First-principles data

1. aqueous conversion of [Ni(C3H2O4)2(H2O)2]²⁻ (octahedral, triplet, ligand bound by 4 carboxyl O) to [Ni(C3H2O4)2(H2O)3]²⁻ (octahedral, triplet, ligand bound by 3 carboxyl O), balanced by liquid water; ligand, in any protonation state: malonate: PBE0-D3(BJ)/SMD//B3LYP-D4 with no outer waters (remark: not checked against measurements) standard free energy change ΔG° at 25 °C 21.9 kJ mol⁻¹
2. a-InGaZnO4 obtained at a quenching rate of 3 K ps⁻¹, Zn atom (neighbours O at 2.03, 2.06, 2.10, 2.13 and 2.22 Å; H at 1.83 Å; nearest metal Ga at 2.86 Å; 1.83 Å from the defect) at interstitial H (charge 0; as H on metal; nearest metals Zn at 1.7 Å, Zn at 1.8 Å, Ga at 2.9 Å, Zn at 3.4 Å and Zn at 3.5 Å): HSE06 on r2SCAN geometries (remark: a learned potential made the glass; the isotropic part lacks core polarization; this form is never the stable one in HSE06) isotropic ⁶⁷Zn hyperfine coupling constant -36.5 MHz, ⁶⁷Zn hyperfine principal value (smallest in magnitude) -22.4 MHz, ⁶⁷Zn hyperfine principal value (intermediate in magnitude) -42.1 MHz, largest-magnitude principal component of the zinc-67 hyperfine interaction -45.2 MHz
3. hydroxylated m-ZrO2(-111) with 4.5 bridging OH/nm², reaction O-[C4H12NSi]* + MoO2Cl2 → O-MoOCl2(O[C4H12NSi])* at a full inhibitor layer of bis(dimethylamino)dimethylsilane (bound by SiMe2(NMe2)2 + H* → SiC4H12N* + C2H7N; 2.3 per nm²), supercell area 1.33 nm², p_gas = 10 Pa: transition-state theory on r2SCAN+rVV10 (remark: not checked against measurements; from a constrained structure, not a true saddle; the reference layer relaxed to a lower form; the top may be a constrained point on the way into the layer; with estimated vibrations) log10 of the first-order pre-exponential factor for reaction of the adsorbed species in s⁻¹ at 400 °C 12.2, log10 of the rate constant from the adsorbed state in s⁻¹ at 400 °C -0.9
4. cyclo[CH(CH(CH3)2)CH2CH2CH(CH3)CH2CH2] adsorbed on Ru(0001): rev-vdW-DF2 change in zero-point vibrational energy (ZPVE) upon adsorption -0.14 eV, total net Bader charge summed over the adsorbate atoms 0.04 e, change in work function due to adsorption of one adsorbate per 1.59 nm² -0.86 eV, highest unscaled harmonic adsorbate frequency ω_max 3018 1/cm
5. isolated Pt adatom on free-standing 1H-phase monolayer MoS2 with one S vacancy in the top surface, strained biaxially by +2% (tensile), landing site when arriving from above: r2SCAN+rVV10 Bader charge on the Pt atom -0.42 e, μ_Pt (Hirshfeld) 0.00 μB, N↑ − N↓ 0 μB, minimum Pt–Mo separation 2.61 angstrom
6. OH-covered monoclinic HfO2(-111) (2.3 terminal OH nm⁻², 2.3 bridging OH nm⁻²), band of the Hf-Cl stretch of Cl bonded to Hf (mixed with the skeletal bend at Hf bonded to seven O; 2 modes per cell) at the reacting site after the step O-HfCl3* + H2O → O-HfCl2(OH)* + HCl (earlier: HfCl4 binds at O-H and loses Cl as HCl), A_cell = 1.3 nm²: r2SCAN+rVV10 (remark: the product may have lower forms; less sure, as it couples to atoms that were held) contribution of the assigned motion to the band 38 %
7. intermediate in the aqueous cleavage of the Si-H bond of Si(AsH2)(SiH3)(OH)-H (a cluster model of silicon with arsenic) by HF, 3 further explicit waters, etchant at 1 mol/L, associative path; at this point: adduct: B3LYP-D4/C-PCM Si–H_LG distance (LG: leaving group) 1.488 angstrom, interatomic distance between Si and F in the new bond 1.779 angstrom, ∠(new bond, bond to LG) 90 °
8. pseudomorphic Ni/Cu(100): r2SCAN+rVV10 (remark: this method missed its lab check on wetting) energy change per atom on transferring metal from its unstrained bulk to monolayer 1 (negative when it wets) 0.40 eV, incremental formation energy per atom of layer 2 vs. unstrained bulk metal -0.02 eV, incremental formation energy per atom of layer 3 vs. unstrained bulk metal 0.03 eV, change in surface energy on adding the first monolayer, relative to the bulk metal 1.02 J/m^2, Eb per atom at 1 ML vs. free atoms (positive = bound) 4.44 eV, energy change per atom on swapping the first monolayer with the substrate's outermost layer -0.27 eV
9. initially bare Si0.5Ge0.5(100), with buckled dimers (p(2×2)), after adsorbing 16.3 F per nm², A = 1.23 nm² per surface cell: HSE06//r2SCAN+rVV10 (remark: a rebuilt layer, which a real surface needn't reach; one random arrangement of the alloy; r2SCAN+rVV10 missed its lab check on level shifts) HOMO level of the slab's upper half relative to vacuum -6.79 eV, vacuum-referenced CBM projected on the upper half of the slab -4.85 eV
10. monoclinic HfO2 (P21/c) alloyed with Sn at 6.25% of the metal sites, lattice-matched to the polar phase's (001) plane under -2% biaxial strain, own minimum-energy orientation, cation disorder from a single Hf30Sn2O64 SQS: r2SCAN+rVV10 average Z*_Born(Sn) 4.54 e, average Z*_Born(Hf) 5.14 e, average Z*_Born(O) -2.55 e
11. single gas-phase pair of neutral S and Cu atoms, lowest state found, impact parameter b = 0, vs. Ecm: scalar-relativistic PBE0 (remark: not checked against measurements) turning-point distance for a collision energy of 1 eV 1.560 angstrom, turning-point distance for a collision energy of 3 eV 1.489 angstrom, turning-point distance for a collision energy of 10 eV 1.339 angstrom, turning-point distance for a collision energy of 30 eV 1.136 angstrom, turning-point distance for a collision energy of 100 eV 0.885 angstrom, turning-point distance for a collision energy of 300 eV 0.687 angstrom
12. orthorhombic HfSi (Pnma, no. 62), antisite–interstitial pair (Hf_Si + Si_i), lowest-energy configuration found: r2SCAN point-defect relaxation volume from a 96-site supercell calculation 32.1 Å^3, Bader charge on the Hf antisite 0.67 e, Q_Bader(Si_i) -1.21 e
13. hexagonal Os (P63/mmc, no. 194), r2SCAN-optimized geometry: HSE06 average Fermi velocity 9.61 ×10⁵ m/s
14. bare Rh(111) slab, C atom (bonded to H, O and 2 C) of intact adsorbed AlMe2(OiPr), areal coverage of 1.01 per square nanometer: r2SCAN ΔSCF on r2SCAN+rVV10 geometries (remark: not checked against measurements; partly dissociated, with a bond stretched by over 18%; at best metastable, as a reacted form is lower) core-level C 1s binding-energy shift (relative to C bonded to H, O and 2 C in gaseous AlMe2(OiPr), after adding the adsorbate-free surface's work function) -0.82 eV, initial-state part of the C 1s shift (relative to C bonded to H, O and 2 C in gaseous AlMe2(OiPr), after adding the adsorbate-free surface's work function) 1.36 eV, final-state (screening) part of the C 1s shift (relative to C bonded to H, O and 2 C in gaseous AlMe2(OiPr), after adding the adsorbate-free surface's work function) -2.18 eV
15. amorphous indium gallium zinc oxide with an atomic ratio of In:Ga:Zn = 2:1:2, O atom (bonded to 2 In and 2 Zn; 2.79 Å from the defect) at an O vacancy holding one H (charge -1; as H on metal; the missing O was bonded to 2 Ga and 1 Zn; nearest metals Zn at 1.7 Å, Ga at 1.8 Å, Ga at 2.6 Å, Zn at 2.9 Å and In at 3.2 Å): HSE06 on r2SCAN geometries (remark: such values missed their lab check; a learned potential made the glass; it may ionize in a larger cell; metals trap two of the electrons, and in HSE06 such forms are almost never as stable as charge +1; includes a lasting rearrangement of the glass) ¹⁷O QCC (C_Q) -2.16 MHz
16. O atom loss from gas-phase ReO2F⁻ to give ReOF⁻: ωB97M-V//ωB97X-D3(BJ) (remark: not checked against measurements) dissociation energy D_0 6.73 eV
17. AlMe3 adsorbed on bare β-Si3N4(0001), coverage 0.67 per nm², intact: ωB97M-V//r2SCAN+rVV10 (remark: not checked against measurements; the surface is metastable, as it has a lower form; at best metastable, as a reacted form is lower in r2SCAN+rVV10) adsorption energy referenced to half a gas-phase Al2Me6 dimer -2.37 eV
18. anatase-phase TiO2 with 2 La substituted for Ti and 2 H inserted interstitially in a cell of 8 formula units, lowest-energy config. found, stress = 0, SG P-1, ideal anatase axes, a ≤ b: LDA (remark: the same calculation in r2SCAN+rVV10 missed its lab check; the anatase cell is partly reconstructed) polar soft-mode frequency ωSM along a 236 1/cm, soft-mode frequency along the b axis 239 1/cm, soft-mode wavenumber along c 153 1/cm, soft-mode dielectric strength normalised to the sum over all polar phonons (E ∥ a) 0.12, soft-mode fraction of the ionic dielectric constant along b 0.38, relative weight of the soft mode in the phonon part of the permittivity (E ∥ c) 0.10
19. gas-phase ion-pair dissociation e⁻ + BBrI2 → BI2⁺ + Br⁻ + e⁻: CCSD(T)//ωB97X-D3(BJ) (remark: not checked against measurements) 0 K thermochemical limit for the reaction 7.62 eV
20. TiN(111), with a full layer of O in the places of the next N, and H on one O in three, carrying the product of Mo(CO)6 → Mo(CO)5* + CO, reaction Mo(CO)5* + H2 → Mo(CO)4(H2)* + CO, 0.93 nm² cell: r2SCAN+rVV10 (remark: the precursor's own reaction is doubtful; the saddle may be that of another motion) Mo–H separation at the saddle point for the bond that forms 3.22 angstrom, Mo–C separation at the saddle point for the bond that breaks 3.80 angstrom, lower bound on ν_imag of the transition state 78 1/cm
21. rutile GeO2, As replacing Ge, growth conditions chosen to minimise the dopant's formation energy, chemical potentials of -1.45 eV (As) and -3.17 eV (Ge) referenced to the elements: r2SCAN with HSE06 band edges (remark: not checked against measurements) formation energy in the +1 charge state with the Fermi level at the valence band maximum -1.98 eV, formation energy in the -1 charge state with the Fermi level at the valence band maximum 5.43 eV, formation energy (EF = Eg/2) -0.10 eV
22. bixbyite In2O3 (Ia-3), Sn on In's site next to a vacancy of In, charge -2, on the In site with 6 O at 2.18 Å and the In site with 6 O at 2.13 to 2.23 Å, atom: O with 3 In at 2.04 to 2.12 Å, 2.5 Å from the defect: r2SCAN ΔSCF (remark: such values missed their lab check) binding-energy shift of the O 1s photoemission peak from its position in the defect-free material -1.51 eV, initial-state contribution to the O 1s core-level shift relative to the perfect crystal -1.61 eV, final-state contribution to the O 1s core-level shift relative to the perfect crystal 0.10 eV
23. Cu at the Σ17 (530)[001] STGB in bcc Mo, solute coverage of one atom per 0.87 nm²: RPBE (remark: the same calculation in r2SCAN missed its lab check) segregation energy at the preferred site with respect to the substitutional position in bulk Mo (negative = exothermic) -0.77 eV
24. hydrogenated amorphous silicon, with 10% H (modelled as H12Si108), reaction Si-H + H2 → Si-H + H2 of one molecule with one Si-H bond, mean over 3 typical bonds: rev-vdW-DF2 on r2SCAN+rVV10 geometries (remark: the same calculation in r2SCAN+rVV10 missed its lab check on reaction energies; a learned potential made the glass; some cells of the glass have a lower form; an exchange, so it measures only a rearrangement of the glass) reaction energy ΔE (from the isolated molecule and bare glass, byproduct released as gas, negative if favorable) 0.00 eV
25. a-Ga-Zn-O (cation ratio Ga:Zn = 1:5), O atom (bonded to 4 Zn; 2.07 Å from the defect) at an O vacancy holding two H (charge +2; as one H on metal and a hydroxyl; the missing O was bonded to 4 Zn; nearest metals Zn at 2.1 Å, Zn at 2.2 Å, Zn at 2.3 Å, Zn at 2.8 Å and Zn at 3.7 Å): HSE06 on r2SCAN geometries (remark: such values missed their lab check; a learned potential made the glass) ¹⁷O QCC (C_Q) -3.53 MHz
26. silanol-terminated SiO2 (α-cristobalite, (101) face) with 4.9 single ≡Si–OH sites per nm², surface O atom (bonded to Si, and to Hf of the adsorbate; 0.4 Å below the adsorbate-free surface's top heavy atom) beside the adsorbed product of the step O-Hf(C5H5)(NMe2)2* + H2O → O-Hf(NMe2)2(OH)* + CpH (earlier: HfCp(NMe2)3 binds at O-H and loses NMe2 as HNMe2), areal coverage of 0.61 per square nanometer: r2SCAN on r2SCAN+rVV10 geometries (remark: the product may have lower forms) O Bader charge (ground state) -1.46 e, O Bader charge (core-hole state, incl. hole charge) -0.83 e
27. electron-impact fragmentation of Sn(SH)2 gas into the positive ion Sn(SH)⁺ and the negative ion SH⁻: r2SCAN-D4//ωB97X-D3(BJ) (remark: not checked against measurements) 0 K thermochemical limit for the reaction 8.00 eV
28. bare Si(100) in the p(2×2) buckled-dimer reconstruction, reaction B2H6 → B2H5* + H*, supercell area 1.18 nm², p_gas = 10 Pa: transition-state theory on rev-vdW-DF2//r2SCAN+rVV10 (remark: this method missed its lab check on sticking probabilities; a by-product's leaving isn't counted; a lower path may exist; other bonds change too; the product can fall back, so it assumes a further step that takes 1 s) log10 of the net rate per site in s⁻¹ at 150 °C, ignoring competing reactions 4.3, log10 of the net rate per site in s⁻¹ at 250 °C, ignoring competing reactions 3.0, log10 of the net rate per site in s⁻¹ at 350 °C, ignoring competing reactions 0.7, log10 of the net rate per site in s⁻¹ at 450 °C, ignoring competing reactions -1.0
29. W(110) (clean surface), reaction MoOF4 → MoF4* + O* at a full inhibitor layer of aniline (bound by aniline → C6H6N* + ½ H2; 2.0 per nm²), less one molecule per cell,, supercell area 1.48 nm², p_gas = 10 Pa: transition-state theory on rev-vdW-DF2//r2SCAN+rVV10 (remark: not checked against measurements; with estimated vibrations) log10 of the rate constant from the adsorbed state in s⁻¹ at 400 °C 13.1
30. *CHCHC → *CHC + *CH on the Si-terminated (112) facet of tetragonal-phase WSi2: harmonic transition-state theory on RPBE//rev-vdW-DF2 (remark: the surface itself rearranges; a much lower path may exist) log10 of the site-normalized backward rate constant in s⁻¹ at unit coverages, 300 °C -5.4
31. adsorbed SiBr3I on the Mo–Si-terminated t-MoSi2(110) surface (t = tetragonal): detailed balance with unit sticking on optB88-vdW//rev-vdW-DF2 (remark: the same calculation in rev-vdW-DF2 missed its lab check on binding energies) lg(k_des/s⁻¹) at T = 200 °C -11.9, lg(k_des/s⁻¹) at T = 300 °C -6.9, lg(k_des/s⁻¹) at T = 400 °C -3.5
32. amorphous In-Ga-Zn oxide (In:Ga:Zn = 3:1:2), In atom (bonded to 5 O at 2.09 to 2.19 Å), defect-free, quenched sample 7: LAK on r2SCAN geometries (remark: such values missed their lab check, which had only other elements; a learned potential made the glass) quadrupole coupling constant C_Q of ¹¹⁵In -170 MHz